DFT results

Calculations on the gas-phase protonolysis WO₂Cl₂ + (CH₃)₃CNH₂ → WO₂((CH₃)₃CNH)Cl + HCl with transition-state theory with Eckart tunneling on PBE0-D3(BJ)//ωB97X-D3(BJ) (remark: the same calculation in ωB97M-V missed its lab check on rates) yield a base-10 logarithm of the limiting high-pressure rate constant k∞ in cm³ molecule⁻¹ s⁻¹ at 100 °C of -19.1, a base-10 logarithm of the limiting high-pressure rate constant k∞ in cm³ molecule⁻¹ s⁻¹ at 200 °C of -18.3, a base-10 logarithm of the limiting high-pressure rate constant k∞ in cm³ molecule⁻¹ s⁻¹ at 300 °C of -17.8 and a base-10 logarithm of the limiting high-pressure rate constant k∞ in cm³ molecule⁻¹ s⁻¹ at 400 °C of -17.5.

With RPBE//r²SCAN+rVV10, we obtain for the reaction Cl(g) → Cl(surface) on initially clean Pd(100) after adsorption of 3.3 Cl atoms per nm² (surface area of 1.21 nm² per cell) (remark: r2SCAN+rVV10 missed its lab check; its electronic state is in doubt; r2SCAN+rVV10's magnetism here may be an artefact) a mean energy of reaction for building up this coverage from zero of -2.80 eV.

Calculations on Ca on Ga's site next to Ge on Ga's site in wurtzite GaN [P63mc] (charge 0) with r2SCAN (remark: such values missed their lab check, which had only other elements) yield a Ga 2p XPS binding energy shift from the pristine host (initial-state approximation, one atom 2.8 Å away from the defect center) of 0.06 eV, a Ga 2p XPS binding energy shift from the pristine host (initial-state approximation, one atom 3.5 Å away from the defect center) of 0.21 eV, a Ga 2p XPS binding energy shift from the pristine host (initial-state approximation, one atom 4.0 Å away from the defect center) of 0.26 eV, an initial-state Ga 2p core-level shift (CLS) in binding energy vs. pristine bulk, mean over 2 atoms 4.2 Å from the defect centre of 0.22 eV and an initial-state Ga 2p core-level shift (CLS) in binding energy vs. pristine bulk, mean over 2 atoms 4.6 Å from the defect centre of 0.17 eV.

Calculations on the gas-phase ligand exchange Sn(CH3)4 + Si(CH3)3(N(CH3)2) → Sn(N(CH3)2)(CH3)3 + Si(CH3)4 with transition-state theory with Eckart tunneling on ωB97M-V//ωB97X-D3(BJ) (remark: not checked against measurements) yield a base-10 logarithm of the limiting high-pressure rate constant k∞ in cm³ molecule⁻¹ s⁻¹ at 100 °C of -46.5, a base-10 logarithm of the limiting high-pressure rate constant k∞ in cm³ molecule⁻¹ s⁻¹ at 200 °C of -40.4, a base-10 logarithm of the limiting high-pressure rate constant k∞ in cm³ molecule⁻¹ s⁻¹ at 300 °C of -36.3 and a base-10 logarithm of the limiting high-pressure rate constant k∞ in cm³ molecule⁻¹ s⁻¹ at 400 °C of -33.4.